First-principles data

Within GGA-PBE, the neutral Al vacancy (VAl) in AlInO$_3$ [R3c, no. 161] (periodic cell with 40 atoms) is found to have a net spin magnetic moment per cell of 2.993 μB and a maximum spin magnetic moment on a single atom of 0.294 μB.
Within r2SCAN+rVV10, the neutral Sb vacancy (VSb) in SbSBr (antimony sulfobromide) [Pnma, no. 62] (periodic cell with 24 atoms) is found to have a net spin magnetic moment per cell of 1 μB and a maximum spin magnetic moment on a single atom of 0.159 μB.
Within r²SCAN, neutral antisite Al on the Co sublattice (AlCo) in Al$_4$CoNiRh$_2$ [P4/mmm, no. 123] (periodic cell with 32 atoms) (remark: doubtful) is found to have a net spin magnetic moment per cell of 1.638 μB.
Substitutional Sc on the Mo site (ScMo) in MoTe$_4$W [P$\bar{6}$m2, no. 187] (site fraction 1/4) was studied in rev-vdW-DF2 (remark: doubtful: the moment doesn't fit the electron count, so bands are partly filled on this k-mesh), where its net spin magnetic moment per cell equals 0.558 μB and its maximum spin magnetic moment on a single atom equals 0.108 μB.
A neutral Ge vacancy in GeSi2N4 [I-42d] (28-atom cell) was studied in GGA-PBEsol, where its net spin magnetic moment per cell equals 4 μB and its maximum spin magnetic moment on a single atom equals 0.430 μB.
A neutral interstitial Li atom ($\mathrm{Li_{i}}$) in ReO3-type aluminum fluoride (periodic cell with 32 atoms) was studied in revPBE (remark: doubtful), where its net spin magnetic moment per cell equals 0.349 μB and its maximum spin magnetic moment on a single atom equals 0.020 μB.
Within GGA-PBE, Ga substituting for Sn in SnGeSi8 [R3m] (1 in 4) (remark: doubtful: the moment doesn't fit the electron count, so bands are partly filled on this k-mesh) is found to have a net spin magnetic moment per cell of 0.555 μB and a maximum spin magnetic moment on a single atom of 0.037 μB.
A neutral In vacancy in InGaAl2N4 [P-42m] (32-atom cell) was studied in GGA-PBEsol, where its net spin magnetic moment per cell equals 3.001 μB and its maximum spin magnetic moment on a single atom equals 0.432 μB.